Calculated properties

Formula; Symmetry; Case; Method; Remark; Result
tetragonal BaAl2Ge2; #139; (100) face, 6.4 Å thick; DFT-PBEsol; -; E_surf 0.83 J/m^2
rhombohedral Sc8C3O; #166; point defect Mo_Sc (next to 3 C), on 1 of 16 sublattice sites; DFT-r2SCAN; -; "length of lattice vector a 6.540 angstrom; lattice parameter c 16.03 angstrom; mean distance between the dopant and its 3 nearest neighbours 2.072 angstrom; lattice volume change on a per-atom basis -2.869 %"
orthorhombic barium cobaltate (BaCoO3); #63; (100) face, 11.4 Å thick; HSEsol; -; max. atomic spin moment ms 2.159 μB
tetragonal Y2RuNi3P4; #115; -; PBEsol+DMFT; -; "maximum long-time d-shell magnetic moment in the paramagnetic phase 0.148 μB; largest instantaneous d-electron local moment 1.468 μB"
cubic tellurium (Te); #221; point defect Sb_Te, on 1 of 64 sublattice sites; DFT-PBEsol; -; density of states within about 0.4 eV of the Fermi energy 0.579 states/eV per atom
monoclinic FeC6N6H8O2; #12; point defect S_N (next to 2 C), on 1 of 12 sublattice sites; DFT-r2SCAN; -; "total magnetic moment per cell 9 μB; max. atomic spin moment ms 3.822 μB"
NiB; Cmcm; O substituting for B, 8.33% O; DFT-PBEsol; -; density of states within about 0.4 eV of the Fermi energy 0.384 states/eV per atom
tetragonal CuZrP2; #129; (100) face, 3.6 Å thick; PET-OMAD-S (machine-learned potential); -; E_surf 1.48 J/m^2
Hf4NiSi; P4/mcc; (101) surface, 8.0 Å film; DFT-r2SCAN; -; work function 3.63 eV
tetragonal BaCaPt; #129; (100) face, 11.8 Å thick; DFT-PBEsol; -; density of states within about 0.2 eV of the Fermi energy 0.522 states/eV per atom
ZrAgAl; -; thin film exposing the (001) face, roughly 11 angstroms thick, using the ordered phase's crystallographic axes; DFT-PBEsol; -; "length of lattice vector a 3.100 angstrom; cell length b 16.02 angstrom; avg. NN distance rNN 2.707 angstrom; out-of-plane distance between the outermost atoms 8.979 angstrom"
orthorhombic BaGa2Ge2; #63; (110) face, 12.2 Å thick; DFT-r2SCAN; -; density of states within about 0.2 eV of the Fermi energy 0.238 states/eV per atom
tetragonal Ti3PtO; #140; point defect Zr_Ti (15-fold site), x_Zr = 4.17%; BEEF-vdW; -; density of states within about 0.4 eV of the Fermi energy 0.990 states/eV per atom
monoclinic WSb2S; #12; (010) face, 7.9 Å thick; DFT-r2SCAN; -; density of states within about 0.2 eV of the Fermi energy 0.508 states/eV per atom
rhombohedral Co3NiCu3; #160; point defect Mn_Co (site 3 of 3), x_Mn = 16.7%; DFT-PBEsol; -; "length of lattice vector a 2.464 angstrom; lattice parameter c 43.27 angstrom; mean distance between the dopant and its 12 nearest neighbours 2.507 angstrom; lattice volume change on a per-atom basis 0.466 %"
tetragonal Sc3GeN; #127; (100) face, 9.1 Å thick; DFT-HSE06; doubtful: it includes the strain energy of another functional's geometry; E_surf 1.36 J/m^2
monoclinic Mg2WTeO8; #3; -; RS-DDH; -; computed energy band gap 5.19 eV
orthorhombic Ca3Mg2In2; #71; (001) face, 10.5 Å thick; mBEEF; -; density of states within about 0.2 eV of the Fermi energy 0.593 states/eV per atom
orthorhombic RaAg2SnSe4; #23; -; BEEF-vdW; doubtful: it includes the strain energy of another functional's geometry; formation energy from the elements -0.74 eV/atom
hexagonal TaMoSi; #189; (10-10) face, 6.0 Å thick; DFT-HSE06; -; density of states within about 0.2 eV of the Fermi energy 0.487 states/eV per atom
rhombohedral GaAlO2; #166; point defect Pb_Al, x_Pb = 14.3%; DFT-PBEsol; -; density of states within about 0.4 eV of the Fermi energy 0.106 states/eV per atom
orthorhombic Sr2Ga3; #63; -; DFT-PBEsol; -; formation energy from the elements -0.48 eV/atom
tetragonal Cu2ZnGeTe4; #121; -; DFT-HSE06; doubtful; computed largest eigenvalue gap in the neighborhood of the Fermi level 0.393 eV
trigonal RbCoO6I; #149; point defect H_i[0], 27 atoms per supercell; DFT-HSE06; -; "total magnetic moment per cell 2 μB; max. atomic spin moment ms 0.973 μB"
monoclinic CsVS2; #15; -; DFT-r2SCAN; -; max. atomic spin moment ms 0.000 μB
tetragonal Ga5As3Sb2; #119; point defect Ga_As[0] (site 1 of 2), 30 atoms per supercell, pure elements as reference; DFT-HSE06; doubtful: it includes the strain energy of another functional's geometry; E_form 2.42 eV
tetragonal VNi5As; #123; -; DFT (LDA); doubtful; cell volume per atom 11.5 A^3/atom
Zr2Ti2CrN5; I4/mmm; (110) surface, 4.4 Å film; DFT-r2SCAN; -; work function 2.34 eV
hexagonal tantalum(IV) selenide (TaSe2); #187; isolated sheet, 4L; rVV10; -; density of states within about 0.2 eV of the Fermi energy 0.845 states/eV per atom
hexagonal HfPdNiAl; #187; point defect Al_Pd[0], 32 atoms per supercell, pure elements as reference; DFT-r2SCAN; -; E_form 0.72 eV
trigonal SrAs2S6; #162; -; TM; -; formation energy from the elements -0.42 eV/atom
rhombohedral AgSn2TeSe3; #166; point defect Sn_Te[0], 28 atoms per supercell; DFT-PBEsol; -; "mean outward NN displacement Δr around the defect -0.086 angstrom; largest displacement of a host atom 0.244 angstrom"